DFT results

A Cl atom (in C3H7Cl2Si; bonded to Si; accepting an H bond from O; one of 2 alike) of reacted Si(nPr)Cl3 (split into C3H7Cl2Si (on O) and Cl (on Si)) on dehydrated a-SiO2 surface carrying free OH groups (1.4 per nm²) alongside strained, exposed Si atoms (adsorbed at a surface density of 0.69 × 10¹⁴ per cm²) was studied in HSE06 ΔSCF on r2SCAN+rVV10 geometries (remark: not checked against measurements; one small patch, and a learned potential made the glass; the surface is metastable, as it has a lower form; other products may be lower), where its core-level Cl 2p3/2 binding-energy shift (relative to Cl bonded to Si in gaseous Si(nPr)Cl3) equals -0.41 eV.
A Cl atom (in Cl4Ta; bonded to Ta) of the adsorbed product of the step TaCl5 → TaCl4* + Cl* on bare (0001)-oriented ruthenium surface (adsorbed at a surface density of 0.99 × 10¹⁴ per cm²) was studied in PBEsol ΔSCF on r2SCAN+rVV10 geometries (remark: not checked against measurements; the product may have lower forms), where its Cl 2p3/2 binding energy shift relative to the average over inequivalent Cl atoms bonded to Ta in gas-phase TaCl5, with the adsorbate-free surface's work function added equals -2.30 eV.
A Cl atom (in Cl2HHfO; bonded to Hf, and to Hf of the surface) of the adsorbed product of the step O-HfCl3* + H2O → O-HfCl2(OH)* + HCl (earlier: HfCl4 binds at O-H and loses Cl as HCl) on hydroxylated monoclinic HfO2(-111), with 2.3 terminal OH and 2.3 bridging OH per nm² (coverage 0.76 per nm²) was studied in PBEsol ΔSCF on r2SCAN+rVV10 geometries (remark: not checked against measurements; the product may have lower forms), where its chemical shift ΔE_b of the chlorine 2p3/2 binding energy relative to chlorine bonded to hafnium in HfCl4 vapour equals -2.45 eV.
A Cl atom (bonded to B, and to Al of the surface; one of 2 alike) of intact adsorbed BCl3 on bare α-Al2O3(0001) (coverage 0.73 per nm²) was studied in r2SCAN ΔSCF on r2SCAN+rVV10 geometries (remark: not checked against measurements; at best metastable, as a reacted form is lower; a bond of the surface opens), where its chemical shift ΔE_b of the chlorine 2p3/2 binding energy relative to chlorine bonded to boron in BCl3 vapour equals -1.27 eV, its Cl 2p3/2 BE shift, initial-state part (reference: Cl bonded to B in gas-phase BCl3) equals 0.01 eV and its screening term in ΔE_B(Cl 2p3/2) relative to B-bound Cl in BCl3(g) equals -1.28 eV.